DFT results

Task: estimate the r2SCAN meta-GGA result for W5Mn (Cmmm) (remark: doubtful: it includes the strain energy of another functional's geometry).
Answer: ΔHf 0.1 eV per atom

Q: What does HSE06 hybrid DFT give for yttrium orthovanadate (I4_1/amd)?
A: The calculated electronic band gap is 4.4 eV.
As measured, it has a band gap of 3.8 eV.

Task: estimate the r2SCAN meta-GGA result for rock salt indium nitride (Fm-3m) (with the lattice vectors of HfN) (remark: doubtful: two programs disagree under PBEsol).
Answer: VRH Poisson's ratio 0.283 and polycrystalline longitudinal elastic wave velocity vl 7.184 km/s

Task: estimate the rVV10 result for CH8N4O4S (P-1) (under 2 GPa pressure) (remark: doubtful).
Answer: direction-averaged hole mass mh (harmonic mean) 8.206 m₀